| Crystal | Symmetry | Theory | Remark | Enthalpy of formation [eV per atom] | expt. |
|---|---|---|---|---|---|
| zirconium orthosilicate (ZrSiO4) | F-43m | PBE | doubtful: it includes the strain energy of another functional's geometry | -2.96 | ZrSiO4 (phase not stated): formation enthalpy -2036 kJ/mol (298 K) |
| PbTiO2S | P4/mmm | MACE-MPA-0 (machine-learned potential) | - | -1.82 | - |